| formula | space group | system | theory | remark | Sn 3d core-level shift (CLS) referenced to the ideal bulk crystal [eV] | Sn 3d initial-state CLS vs. defect-free bulk [eV] | final-state term of the Sn 3d CLS (referenced to the defect-free bulk) [eV] |
|---|---|---|---|---|---|---|---|
| rutile tin dioxide | P4₂/mnm | Ga-on-Sn substitution (Ga_{Sn}), charge -1, atom: Sn with 6 O at 2.05 to 2.09 Å, 3.1 Å from the defect | r2SCAN ΔSCF | such values missed their lab check, which had only other elements | -0.44 | -0.44 | 0.00 |